According to transition-state theory on ωB97M-V//r2SCAN+rVV10, HfCl4 adsorbed on a full inhibitor layer of HCOOH (bound by HCOOH + OH* → CHO2* + H2O; 4.1 per nm²), less one molecule per cell, on a-SiO2 slab with 4.1 surface OH per nm² (1.45 nm² slab cell, gas phase at 10 Pa) (remark: not checked against measurements; one patch of a glass that a learned potential made; the slab has a lower form; with estimated vibrations) has a log₁₀ of the equilibrium fractional surface coverage of the undissociated molecule at 250 °C, reactions excluded of -1.6.
At the HSE06 level, an O vacancy near the interface of the (001) face of monoclinic ZrO2 on amorphous SiO2 (site with 1 Si and 1 Zr neighbors in amorphous SiO2, 0.6 Å away from interface 1) (remark: one site in one model; one charge is only metastable; this method missed its lab check; includes rebonding) shows an optical charge-transition level (-2 → -1) above EV of m-ZrO2 of 4.60 eV, a relaxation energy after the vertical transition from charge -2 to -1 of 1.02 eV and a 1D configuration coordinate offset ΔQ, charge states -1/-2 of 3.7 amu^½ Å.
At the r2SCAN+rVV10 level, Ru(EtCp)2 adsorbed on hydroxylated α-Al2O3(0001), with 15.3 bridging OH per nm² (coverage 0.73 × 10¹⁴ cm⁻², molecular state) shows a net Bader charge of the adsorbate of 0.00 e and a vacuum level shift upon adsorption of 0.02 eV.
According to r²SCAN, Te on Si's site at the 30° Shockley partial in Si [Fd-3m] (Burgers vector 1/6⟨112⟩, line along ⟨110⟩, glide plane (111), core structure: glide set, with its core atoms paired along the line, one defect per 15.4 Å of line) (remark: this method missed its lab check) has an Eb to the dislocation (Eb > 0 attractive), EF at midgap, q_core = +1, q_bulk = +2 of 0.55 eV, a defect–dislocation binding energy for q = +2, positive for attraction of 0.31 eV, a defect–dislocation binding energy for q = +1, positive for attraction of 0.59 eV and a defect–dislocation binding energy for q = 0, positive for attraction of 0.86 eV.
According to harmonic transition-state theory on RPBE//rev-vdW-DF2, the reaction TiCl4* + H* → TiCl3* + HCl* on Si-terminated C54-TiSi2(111) has a log10 of the forward rate constant in s⁻¹ at 200 °C, per site at unit coverages of 2.8, a log10 of the forward rate constant in s⁻¹ at 300 °C, per site at unit coverages of 4.7, a log10 of the forward rate constant in s⁻¹ at 400 °C, per site at unit coverages of 6.0 and a log₁₀(k_−1/s⁻¹), reverse step, per site with θ = 1 for each reacting adsorbate, T = 300 °C of 6.3.
According to B2GP-PLYP-D3(BJ)//ωB97X-D3(BJ), the gas-phase dissociation ZnCl2(SMe2) → ZnCl2 + Me2S (remark: not checked against measurements) has an energy required to break the bond at T = 0 K of 0.81 eV.
According to rev-vdW-DF2, decomposition of adsorbed CCHCHCHCC to adsorbed CCHCHCHC and adsorbed atomic carbon on Al/Sc-terminated Al3Sc(111) has a dTS(C–C) of the breaking bond of 2.16 angstrom, a magnitude of the TS imaginary frequency with the slab atoms held fixed of 308 cm^-1, a Q_ads^TS (Bader, net) of -5.09 e and a zero-point energy contribution to the forward activation barrier of -0.06 eV.
According to r²SCAN, an O vacancy occupied by a single H atom in amorphous In-Ga-Zn-O (In:Ga:Zn = 1:1:2) (EF = CBM, chemical-potential references ½O2, ½H2) (remark: a learned potential made the glass; not checked against measurements; some of its traps are shallow in r2SCAN, and may ionise in a larger cell) has a std. dev. of formation energy over sites, q = -1 of 0.47 eV.